Computed values

Within PBEsol, polar orthorhombic (Pca21) HfO₂ with Sc on 12.5% of the cation sites and Nb on 12.5% of the cation sites (0 GPa, one Hf₂₄Sc₄Nb₄O₆₄ quasirandom supercell, spatially uniform +P to −P switching, cross-plane oxygen motion through Pbcm) (remark: the same calculation in r2SCAN+rVV10 missed its lab check; real films switch at far lower fields) is found to have an ideal coercive field from the steepest point of the switching energy profile, forward of 18.2 MV/cm and an intrinsic coercive field from the maximum slope of the switching path, backward of 17.3 MV/cm.
Within ωB97X-D3(BJ), gaseous GaBr2 (name: gallium dibromide) is found to have a harmonic vibrational frequency of mode 1 of 3 (ascending order) of 80 cm-1, a harmonic vibrational frequency of mode 2 of 3 (ascending order) of 267 cm-1 and a harmonic vibrational frequency of mode 3 of 3 (ascending order) of 329 cm-1.
One N2 molecule in amorphous SiO2 of low density (at one cell's bottleneck, centred 2.89 Å from the nearest atom of the undisturbed glass, closest contact N to O 2.94 Å, at the transition state) was studied in r2SCAN+rVV10 (remark: the glass is a bond-switching model; the top is approximate, as no saddle converged), where its harmonic vibrational frequency of the guest's highest mode with the glass atoms frozen equals 2500 cm-1, its harmonic wavenumber ν̃ of the 2nd highest guest mode in a rigid glass matrix equals 140 cm-1, its 3rd highest harmonic frequency of the guest (host atoms fixed) equals 120 cm-1, its 4th highest guest harmonic frequency in the frozen-host approximation equals 90 cm-1 and its 5th highest guest harmonic frequency in the frozen-host approximation equals 80 cm-1.
Within harmonic transition-state theory on RPBE//rev-vdW-DF2, loss of one H atom from adsorbed C₂H₄ to the surface, forming CH₂CH* and H*, on Si-terminated NiSi₂(111) is found to have a log10 of the forward rate coefficient in s⁻¹ at 200 °C of -1.9, a log10 of the forward rate coefficient in s⁻¹ at 300 °C of 0.7, a log10 of the forward rate coefficient in s⁻¹ at 400 °C of 2.5, a log₁₀(k_−1/s⁻¹), reverse step, per site with θ = 1 for each reacting adsorbate, T = 300 °C of 1.9 and a log10 of the fraction of gas-phase collisions with the surface that lead to reaction at 300 °C of -11.7.
gaseous HCOOMe (name: methyl formate) was studied in ωB97X-D3(BJ), where its zero-point energy E_ZP equals 1.704 eV, its lowest vibrational frequency in the harmonic approximation equals 153 cm-1 and its largest harmonic wavenumber equals 3194 cm-1.
Mg on Ga's site next to a vacancy of O in β-Ga2O3 (space group C2/m) (charge 0, spin 1/2, on the O site with 3 Ga at a mean 1.91 Å and the Ga site with 6 O at a mean 2.00 Å, about C1 symmetry, nucleus: O with 3 Ga at 1.85 to 1.91 Å, 3.47 Å from the atom with the most spin) was studied in HSE06 (remark: this charge is never the stable one), where its p contribution to the site's PAW-sphere spin magnetisation equals 0.009 electrons.
Within rev-vdW-DF2, a bilayer of WSSe (S-W-Se from the bottom) sliding from AbA BaB to AbA CbC stacking (sites labeled bottom to top, uppercase for anions and lowercase for cations) (remark: not checked against measurements) is found to have a lattice constant (fixed at the monolayer value) of 3.234 angstrom, a change in the potential step ΔV = V(vacuum above) − V(vacuum below) of -15.3 mV and a 2D ferroelectric polarization (half the magnitude of the out-of-plane dipole change per area on switching) of 0.068 pC/m.
Interstitial Fe in α-Al2O3 (space group R-3c) (charge -1, spin 1/2, about C1 symmetry, nucleus: O with 3 Al at 1.82 to 1.89 Å and 1 Fe at 1.86 Å, 1.86 Å from the atom with the most spin) was studied in DD-PBE0 on HSE06 geometries (remark: this charge is never the stable one), where its isotropic ¹⁷O hyperfine constant A_iso equals 42.6 MHz, its ¹⁷O anisotropic HFCC A_aniso (A∥ = A_iso + 2A_aniso) equals 9.02 MHz, its electric quadrupole interaction constant eQV_zz/h of O-17 equals 2.62 MHz and its net unpaired spin inside the atomic Voronoi polyhedron equals -0.028 electrons.
A native Hf interstitial in m-HfO₂ (μ_tot(q = +3) = 1 μB, μ_tot(q = +2) = 0 μB) was studied in r2SCAN (remark: such energies were too low in their lab check), where its vertical emission energy for radiative capture of an electron by the defect in charge state +3 equals 0.76 eV and its vertical photoionisation energy for electron release from charge state +2 equals 2.25 eV.
the gas-phase reaction Zn(iPr)2 + NH3 → Zn(iPr)(NH2) + C3H8 was studied in PBE0-D3(BJ), where its magnitude of the imaginary frequency at the transition state equals 1525 cm-1, its N···H separation in the TS structure for the bond undergoing scission equals 1.299 angstrom, its Zn···C separation in the TS structure for the bond undergoing scission equals 2.295 angstrom, its d_TS(C-H), forming bond equals 1.470 angstrom and its d_TS(Zn-N), forming bond equals 2.003 angstrom.
Within PBE0-D3(BJ)//ωB97X-D3(BJ), the gas-phase dissociative ionization e⁻ + GeBrI3 → GeI3 + Br⁺ + 2 e⁻ (remark: not checked against measurements) is found to have an E_th (thermochemical, 0 K) of 14.64 eV.
Within PBEsol (partly with r2SCAN force constants) + T-matrix and Boltzmann transport, Sb on Al's site in wurtzite AlN (space group P63mc) (charge +2, no free-carrier scattering, 1e20 defects/cm³, averaged over directions) (remark: the same calculation in r2SCAN missed its lab check on dopants that give free carriers; the defect's scattering is probably a little low) is found to have a phonon heat conductivity at a temperature of 200 K of 155 W/m-K, a phonon heat conductivity at a temperature of 400 K of 94.3 W/m-K and a phonon heat conductivity at a temperature of 600 K of 68.9 W/m-K.